Simulation summary

r²SCAN run on YRh₄Bi (F-43m) finished: absorption cross section per unit volume of a small sphere in water from 400 to 700 nm = 15 μm²/μm³, absorption cross section per unit volume of a small sphere in water from 700 to 1350 nm = 2.9 μm²/μm³
r²SCAN run on LaAgSn (P6₃/mmc) finished: number of electrons in occupied 5d states per La atom = 2.0, occupied La 5d band centre relative to E_F = -2.20 eV, number of electrons in occupied 4f states per La atom = 0.2, occupied La 4f band centre relative to E_F = -1.49 eV, number of electrons in occupied 4d states per Ag atom = 9.8, occupied Ag 4d band centre relative to E_F = -5.18 eV
r2SCAN+rVV10 run on C₁₀H₁₃CuN₃O₇ (P-1) finished: Bader partial charge averaged over N sites = -1.32 e, Bader partial charge averaged over H sites = 0.39 e, Bader partial charge averaged over Cu sites = 1.20 e, Bader partial charge averaged over C sites = 0.64 e, Bader partial charge averaged over O sites = -1.25 e
r2SCAN+rVV10 run on DyBiBr6 (C2) finished: intralayer electron effective mass = 2.5 m0, electron effective mass for density of states calculations = 5.3 m0, conduction-band effective DOS at 300 K = 3e+20 per cm³, spacing of the two lowest CBs = 0.04 eV, effective mass (holes) = 2.0 m0, in-plane hole mass = 1.9 m0
r²SCAN run on Ti₃Pt₄In (Pmma) finished: mean Ti Bader volume = 9.9 Å³, mean Pt Bader volume = 20.8 Å³, mean In Bader volume = 14.6 Å³
r²SCAN run on Hf₄Fe₃Ir (Pmmm) finished: logarithmic derivative of the magnetic moment with respect to volume = 2.35, bulk modulus under hydrostatic loading = 172 GPa
r2SCAN+rVV10 run on C₁₈H₁₀O₃S₃ (P-1) finished: electron effective mass for density of states calculations = 4.0 m0, conduction-band effective DOS at 300 K = 2e+20 per cm³, spacing of the two lowest CBs = 0.36 eV, effective mass (holes) = 4.4 m0, effective hole mass for density of states calculations = 4.1 m0, hole effective density of states (Nv) at 300 K = 2e+20 per cm³
r²SCAN run on Sr₃In₂Sn₄ (C2/m), 119Sn nuclear gamma resonance (NGR) spectrum finished: average isomer shift relative to CaSnO₃ or SnO₂ = 2.17 mm/s